Crystal & Case & Functional & Remark & d_TS(Ni-Cl), breaking bond [Å] & Magnitude of the imaginary vibrational wavenumber at the saddle point, slab kept rigid [cm-1] & net Bader charge of the adsorbate at the transition state [e] & ZPE correction to the forward barrier [eV] \\
\hline
the reaction Ni(tmeda)Cl2* → Ni(tmeda)Cl* + Cl* on Ni/Si-terminated NiSi(111) precovered with 5.2 Cl per nm² & 1.54 nm² cell, tmeda: tetramethylethylenediamine & rev-vdW-DF2 & the layer rearranges into a higher form than its reference, and a lower one may exist; the search may have missed a lower arrangement of the layer & 2.51 & 25 & -0.45 & -0.01 \\